Simulation summary

As2BaPd2Pt (space group I4/mmm) by r²SCAN => Fermi-level density of states g(EF) in the presence of SOC 0.42 per eV per atom
Au4FRb6 (space group P4/mnc) by r²SCAN => Fermi-level density of states g(EF) in the presence of SOC 0.36 per eV per atom
BiOSnSr4 (space group Cmcm) by r²SCAN+rVV10 => Fermi-level density of states g(EF) in the presence of SOC 0.51 per eV per atom
Mg5InSn2 (space group Immm) by r²SCAN => Fermi-level density of states g(EF) in the presence of SOC 0.34 per eV per atom
Al2Cu2IrPdZr2 (space group P-4m2) by r²SCAN => Fermi-level density of states g(EF) in the presence of SOC 0.50 per eV per atom
La3PI3 (space group I4132) by r²SCAN+rVV10 => Fermi-level density of states g(EF) in the presence of SOC 0.58 per eV per atom
Ba3Br2Sn (space group Immm) by r²SCAN+rVV10 => Fermi-level density of states g(EF) in the presence of SOC 0.15 per eV per atom
CeIr3 (space group R-3m) by r²SCAN => Fermi-level density of states g(EF) in the presence of SOC 0.90 per eV per atom
AlPd9Sn2 (space group P4/mmm) by r²SCAN => Fermi-level density of states g(EF) in the presence of SOC 0.60 per eV per atom
VWMo (space group Amm2) by r²SCAN => Fermi-level density of states g(EF) in the presence of SOC 0.43 per eV per atom
Al3HfRu4 (space group Pmmm) by r²SCAN => Fermi-level density of states g(EF) in the presence of SOC 0.74 per eV per atom, binding energy per atom relative to free atoms (SOC included) 5.89 eV per atom
Nb2Pt5Rh5 (space group C2/m) by r²SCAN => Fermi-level density of states g(EF) in the presence of SOC 0.84 per eV per atom, binding energy per atom relative to free atoms (SOC included) 5.87 eV per atom
NiO6Sr2Ta (space group Fm-3m) by r²SCAN+U => Fermi-level density of states g(EF) in the presence of SOC 0.12 per eV per atom
Br6Cd2HgIn2 (space group P2/m) by r²SCAN+rVV10 => Fermi-level density of states g(EF) in the presence of SOC 0.03 per eV per atom
InIrLa (space group Pnma) by r²SCAN => Fermi-level density of states g(EF) in the presence of SOC 0.59 per eV per atom
PPtSr (space group Pmc2_1) by r²SCAN => Fermi-level density of states g(EF) in the presence of SOC 0.01 per eV per atom
Sc3Zn4Sn2 (space group C2/m) by r²SCAN => Fermi-level density of states g(EF) in the presence of SOC 0.47 per eV per atom
NbNi3Pt4 (space group I4/mmm) by r²SCAN => Fermi-level density of states g(EF) in the presence of SOC 0.71 per eV per atom, binding energy per atom relative to free atoms (SOC included) 5.44 eV per atom
Ti8Bi2Te (space group C2/m) by r²SCAN => Fermi-level density of states g(EF) in the presence of SOC 0.63 per eV per atom
AuCuZn3 (space group Cmcm) by r²SCAN => Fermi-level density of states g(EF) in the presence of SOC 0.23 per eV per atom
AuCu2Zn (space group Pmm2) by r²SCAN => Fermi-level density of states g(EF) in the presence of SOC 0.27 per eV per atom
Bi5Sb3 (space group Cm) by r²SCAN+rVV10 => Fermi-level density of states g(EF) in the presence of SOC 0.04 per eV per atom
NiPt8W2 (space group C2/m) by r²SCAN => Fermi-level density of states g(EF) in the presence of SOC 0.81 per eV per atom, binding energy per atom relative to free atoms (SOC included) 5.72 eV per atom
Au2NNb3 (space group P4_132) by r²SCAN => Fermi-level density of states g(EF) in the presence of SOC 0.69 per eV per atom
FeSn2Ta6 (space group P-62m) by r²SCAN => Fermi-level density of states g(EF) in the presence of SOC 0.56 per eV per atom
BaAu11Ge (space group C2/m) by r²SCAN => Fermi-level density of states g(EF) in the presence of SOC 0.27 per eV per atom
D023 HfAl3 (space group I4/mmm) by r²SCAN => Fermi-level density of states g(EF) in the presence of SOC 0.27 per eV per atom, binding energy per atom relative to free atoms (SOC included) 4.64 eV per atom
In3Mg8Sn2 (space group Cmmm) by r²SCAN => Fermi-level density of states g(EF) in the presence of SOC 0.24 per eV per atom
BaCoPdSb2 (space group P4/nmm) by r²SCAN => Fermi-level density of states g(EF) in the presence of SOC 0.43 per eV per atom
AlHf3V8 (space group R3m) by r²SCAN => Fermi-level density of states g(EF) in the presence of SOC 1.07 per eV per atom, binding energy per atom relative to free atoms (SOC included) 4.90 eV per atom
V2CrIr5 (space group Pbam) by r²SCAN => Fermi-level density of states g(EF) in the presence of SOC 0.44 per eV per atom, binding energy per atom relative to free atoms (SOC included) 6.06 eV per atom
Pd5Pt4Si4 (space group I4/m) by r²SCAN => Fermi-level density of states g(EF) in the presence of SOC 0.24 per eV per atom